Calculated properties

According to r²SCAN+rVV10//rev-vdW-DF2, RhCl(PF3) adsorbed on Rh(111) precovered with 6.0 N per nm² (1.01 nm² cell) (remark: the same calculation in rev-vdW-DF2 missed its lab check on clean surfaces; the layer has a lower arrangement that the search missed; the slab's lower magnetic state isn't used) has a formation energy w.r.t. Rh(s) + HCl(g) + HF(g) + PH3(g) + H2(g) of -3.29 eV and a change in adsorption energy relative to the clean surface (positive = weaker binding) of 0.56 eV. According to RPBE on rescaled rev-vdW-DF2 geometries, Al in place of one Si atom 1.6 Å below the Ni/Si-terminated NiSi(010) surface (axes b < a < c) (remark: the same calculation in rev-vdW-DF2 missed its lab check on pure metals) has a substitution energy E_sub (Al on the Si site, elemental solid reference states) of 0.02 eV and a segregation energy E_seg with respect to the same type of site at a depth of 5.0 Å (negative if this site is favoured) of 0.05 eV. At the harmonic transition-state theory on rev-vdW-DF2 level, the reaction AlHI2* → AlHI* + I* on Al/Ir-terminated IrAl(110) (remark: this method missed its lab check on barriers; the barrier may be too low, as DFT didn't follow the whole path) shows a base-10 logarithm of the reactive sticking coefficient at 300 °C of 0.0. According to RPBE//rev-vdW-DF2, the reaction MoH2(Cp)* → MoH2* + (Cp)* on Si-terminated Mo3Si(110) has a forward activation barrier from the adsorbed reactant of 2.47 eV.